Q: What does HSE06 give for a P atom occupying an O lattice site (PO) in monoclinic hafnium oxide (O site with 3 Hf ligands, mean bond length 2.08 Å, net spin moment 1 μB when the charge is +2 and 0 μB when it is +1, metastable geometry at charge +1) (remark: it has rearranged away from the named sites; one charge is never the lowest (negative U); the host also self-traps holes; such barriers missed their lab check, and real ones can be far lower)?
A: The E$_{b}$,p (classical, CC diagram, q = +1 before capture) is 0.81 eV and the Marcus barrier height for hole trapping at the defect with charge +1 is 0.71 eV.